Calculated properties

PBE+D3(BJ) predicts that MgTe in Fm-3m (+2% uniaxial strain along [111], other dimensions held) has an elastic strain energy of 2.907 meV atom⁻¹ and a uniaxial tensile stress (negative in compression) of 1.837 GPa.

MACE-MPA-0 (machine-learned potential) gives HfZrCN in No. 160 ((0001) in-plane biaxial strain of -1.6%) an elastic strain energy of 11.53 meV atom⁻¹ and an average in-plane normal stress (+ tensile, − compressive) of -9.601 GPa.

RPBE gives a 2D sheet of InGaS2 (+1% equibiaxial in-plane strain) an elastic strain energy of 1.403 meV atom⁻¹ and an avg. in-plane σ2D (tension > 0) of 0.704 N/m.

MACE-MPA-0 (machine-learned potential) gives β-AgBiSe2 (uniaxial [0001] strain of +1.5%) an elastic strain energy of 0.743 meV atom⁻¹ and a uniaxial tensile stress (negative in compression) of 0.633 GPa.

PET-MAD-S 1.6 (machine-learned potential) predicts that ScRh6C2Se2 in No. 6 ((010) in-plane biaxial strain of +1%) has an elastic strain energy of 1.253 meV atom⁻¹ and an average in-plane normal stress (+ tensile, − compressive) of 1.375 GPa.

GGA-PBEsol predicts that Sr2HfTiO6 in No. 25 ((001) in-plane biaxial strain of +3%) has an elastic strain energy of 24.09 meV atom⁻¹ and an average in-plane normal stress (+ tensile, − compressive) of 9.807 GPa.

PET-OMat-S (machine-learned potential) gives In2YAl3N6 in No. 8 ((001) in-plane biaxial strain of -1%) an elastic strain energy of 2.145 meV atom⁻¹ and an average in-plane normal stress (+ tensile, − compressive) of -2.571 GPa.

EAM (force field) predicts that AgCuAl2 in No. 25 (uniaxial [001] strain of +3%) (remark: doubtful: it relaxed to a cell whose proportions differ from the given one's by over 8%) has an elastic strain energy of 4.746 meV atom⁻¹ and a uniaxial tensile stress (negative in compression) of 3.142 GPa.

LDA gives BiSb3Te6 in No. 160 ((0001) in-plane biaxial strain of -1.5%) an elastic strain energy of 3.379 meV atom⁻¹ and an average in-plane normal stress (+ tensile, − compressive) of -1.152 GPa.

GGA-PBEsol predicts that NiAs-type SnCu (uniaxial [0001] strain of -1.5%) (remark: doubtful) has an elastic strain energy of 1.641 meV atom⁻¹.

r²SCAN+rVV10 gives Sc2GeSiO7 in Cm (-1.6% biaxial strain in the (001) plane) an elastic strain energy of 3.764 meV atom⁻¹ and an average in-plane normal stress (+ tensile, − compressive) of -3.161 GPa.

MACE-MPA-0+D3(BJ) (machine-learned potential) gives Hg4SeTe3 in No. 160 (uniaxial [0001] strain of -0.5%) an elastic strain energy of 0.123 meV atom⁻¹ and a uniaxial tensile stress (negative in compression) of -0.232 GPa.

GGA-PBEsol gives Al2NP in No. 156 ((10-10) in-plane biaxial strain of +2.4%) an elastic strain energy of 11.78 meV atom⁻¹ and an average in-plane normal stress (+ tensile, − compressive) of 5.338 GPa.

PET-OMat-S (machine-learned potential) gives TaNbN2 in No. 187 (uniaxial [11-20] strain of +3%) an elastic strain energy of 15.46 meV atom⁻¹ and a uniaxial tensile stress (negative in compression) of 14.82 GPa.

r²SCAN predicts that 2H-AgCoO2 in P63/mmc (+2.25% biaxial strain in the (0001) plane) has an elastic strain energy of 11.93 meV atom⁻¹ and an average in-plane normal stress (+ tensile, − compressive) of 7.494 GPa.

GGA-PBE gives cubic BaSnO3 in Pm-3m (+2.4% biaxial strain in the (110) plane, other dimensions held) an elastic strain energy of 15.47 meV atom⁻¹ and an average in-plane normal stress (+ tensile, − compressive) of 6.726 GPa.

r²SCAN gives GaAlN2 in P3m1 (-1% biaxial strain in the (0001) plane) an elastic strain energy of 3.374 meV atom⁻¹ and an average in-plane normal stress (+ tensile, − compressive) of -4.881 GPa.

PET-OMat-S (machine-learned potential) gives CsB2C6 in No. 38 (uniaxial [010] strain of -0.8%) an elastic strain energy of 1.207 meV atom⁻¹ and a uniaxial tensile stress (negative in compression) of -2.980 GPa.

PET-MAD-S 1.6+D3(BJ) (machine-learned potential) predicts that a 2D sheet of GaTe (uniaxially strained in-plane by +2%, normal to a shortest lattice vector) has an elastic strain energy of 2.557 meV atom⁻¹ and an in-plane uniaxial stress (+ tensile, − compressive) of 1.142 N/m.

SevenNet-0 (machine-learned potential) predicts that β-pyrochlore CsOs2O6 (+3% uniaxial deformation along [001], cell otherwise fixed) has an elastic strain energy of 7.590 meV atom⁻¹ and a uniaxial tensile stress (negative in compression) of 5.298 GPa.

GGA-PBEsol gives Co2GeSi in P21 (+1.5% shear strain between [010] and [001]) an elastic strain energy of 0.875 meV atom⁻¹ and a shear stress τ of 1.668 GPa.

GGA-PBEsol gives In2O3 in Pbca (+0.75% shear strain between [100] and [001]) an elastic strain energy of 0.156 meV atom⁻¹ and a shear stress τ of 0.553 GPa.

Stillinger-Weber (force field) predicts that Hg5Se4Te in I-4m2 (+1.5% uniaxial strain along [100], other dimensions held) has an elastic strain energy of 1.480 meV atom⁻¹ and a uniaxial tensile stress (negative in compression) of 1.080 GPa.

PBE+D3 gives thortveitite-type In2Si2O7 (uniaxial [100] strain of -2.4%) an elastic strain energy of 4.325 meV atom⁻¹ and a uniaxial tensile stress (negative in compression) of -4.651 GPa.

SevenNet-l3i5 (machine-learned potential) predicts that 2D layered Cs3Sb2I9 (biaxially strained by +2.4% in the (0001) plane, cell otherwise fixed) has an elastic strain energy of 1.761 meV atom⁻¹ and an average in-plane normal stress (+ tensile, − compressive) of 0.213 GPa.

GGA-PBE predicts that Ta3SbO10 in Pm (+1.5% uniaxial strain along [010]) has an elastic strain energy of 5.646 meV atom⁻¹ and a uniaxial tensile stress (negative in compression) of 8.910 GPa.

r²SCAN predicts that Sn3GeSi2N8 in No. 6 ((100) in-plane biaxial strain of +0.75%) has an elastic strain energy of 1.318 meV atom⁻¹ and an average in-plane normal stress (+ tensile, − compressive) of 2.230 GPa.

GGA-PBEsol predicts that SnSi7C8 in No. 156 (-3% uniaxial deformation along [0001], cell otherwise fixed) has an elastic strain energy of 16.51 meV atom⁻¹ and a uniaxial tensile stress (negative in compression) of -16.34 GPa.

GGA-PBE gives a sheet of ScGe2SbSe5 (+3% biaxial strain in its plane) an elastic strain energy of 13.30 meV atom⁻¹ and an avg. in-plane σ2D (tension > 0) of 4.407 N/m.

GFN1-xTB (tight binding) predicts that Ga3AlN4 in Cm (+3% biaxial strain in the (100) plane) has an elastic strain energy of 14.33 meV atom⁻¹ and an average in-plane normal stress (+ tensile, − compressive) of 5.672 GPa.

SevenNet-l3i5 (machine-learned potential) predicts that RhCoPt2 in C2/m (+2% uniaxial strain along [001], other dimensions held) has an elastic strain energy of 6.737 meV atom⁻¹ and a uniaxial tensile stress (negative in compression) of 7.210 GPa.

MACE-MPA-0 (machine-learned potential) predicts that Hf2NbTi5Si8 in No. 25 ((010) in-plane biaxial strain of +2.4%) has an elastic strain energy of 6.214 meV atom⁻¹ and an average in-plane normal stress (+ tensile, − compressive) of 2.710 GPa.